Simulation summary

Na3VO4 in Pnma, compare: structure
functional: DFT (PBEsol)
Eg (PBEsol): 3.66 eV

Ca2Pd8As in P4/mmm, no. 123, compare: mixture
functional: DFT (PBEsol)
Eg (PBEsol): 0.00 eV

YZr3N5 in Cm, no. 8, compare: mixture
functional: DFT (PBEsol)
Eg (PBEsol): 0.93 eV

SrCN2 in I4/mcm, no. 140, compare: structure
functional: DFT (PBEsol)
Eg (PBEsol): 2.94 eV

ThRu3Si2 in P6/mmm, no. 191, compare: mixture
functional: DFT (PBEsol)
Eg (PBEsol): 0.00 eV